First-principles data

According to r²SCAN+rVV10, monoclinic P21/c ZrO₂ with 6.25% cation-site B doping and 1.56% of O sites vacant for charge compensation (unstressed, disorder represented by a single Zr₃₀B₂O₆₃ quasirandom cell) has a Q_Bader(B), mean of 2.42 e, a Q_Bader(Zr), mean of 2.68 e and a Q_Bader(O), mean of -1.35 e.

At the r2SCAN level, the amorphous phase of W₆₄B₂₀N₁₆ (non-spin-polarized DFT) (remark: a learned potential made the glass) shows an average net Bader charge of B of -0.95 e, an average net Bader charge of N of -1.54 e and an average net Bader charge of W of 0.70 e.

At the r²SCAN+rVV10 level, antipolar orthorhombic (Pbca) HfO2 with B on 12.5% of the cation sites and compensating vacancies on 3.12% of the O sites (stress-free, one quasi-random Hf28B4O62 cell) shows a Q_Bader(B), mean of 2.42 e, a Q_Bader(Hf), mean of 2.73 e and a Q_Bader(O), mean of -1.39 e.